Simulation summary

Y6NiGe2 in P-62m, +1% biaxial strain in the (10-10) plane; LDA; density of states within about 0.2 eV of the Fermi energy: 1.405 states/eV per atom
hexagonal Ni2Ge in P-62m, (0001) biaxial strain, ε = -2%; r2SCAN; density of states within about 0.2 eV of the Fermi energy: 0.339 states/eV per atom; energy difference ΔE with respect to the unstrained lattice: 3.113 meV per atom; mean in-plane stress σ∥ (positive = tensile): -1.381 GPa
Cs2CeI6 in P-3m1; PET-OMat-S (machine-learned potential); Voigt–Reuss–Hill shear modulus: 3.68 GPa; Young's modulus (Voigt–Reuss–Hill average): 9.31 GPa; elastic stiffness constant C11: 15.14 GPa; elastic stiffness constant C12: 5.44 GPa; elastic stiffness constant C13: 2.79 GPa; elastic stiffness constant C33: 9.47 GPa
tetragonal CaAuLi3 in I4mm; WC (remark: doubtful: it includes the strain energy of another functional's geometry); ΔHf: -0.32 eV atom⁻¹